DFT results

With LDA, we obtain for a (100)-oriented NaFe2Sb2 surface (I4/mmm) (3.5 Å slab) a net moment of 1.02 μB per atom.
Calculations on neutral Te on the Se site (site 2 of 5) in Cd8Se7Te (Pm) (pure-element reservoirs, 32-atom supercell) with SG4 (remark: doubtful: it includes the strain energy of another functional's geometry) yield a defect formation energy of 0.35 eV.
With r²SCAN, we obtain for Al4N2AsP (Cc) an energy of formation of -0.84 eV per atom.
Calculations on the (110) surface of BaCuMnSe3 (Cmcm) (7.6 Å film) with optB88-vdW (remark: doubtful: it includes the strain energy of another functional's geometry) yield a surface energy of 0.57 J/m².
Calculations on LaY3Zn3Ga (R3m) with LDA (remark: doubtful: it includes the strain energy of another functional's geometry) yield an energy of mixing from La4Zn3Ga and Y4Zn3Ga in the R-3m structure of 21.95 meV/atom.
With r²SCAN, we obtain for LiMgBN2 (I-4m2) a lattice constant a of 3.770 Å and a lattice constant c of 8.858 Å.
Calculations on a (001)-oriented V4AgTe8 surface (F-43m) (16.3 Å slab) with HSE yield a calculated band gap of 0.00 eV.
With vdW-DF2, we obtain for a (10-10)-oriented Cs2LiCrBr6 surface (P-3m1) (12.9 Å slab) (remark: doubtful: it includes the strain energy of another functional's geometry) a surface energy of 0.19 J/m².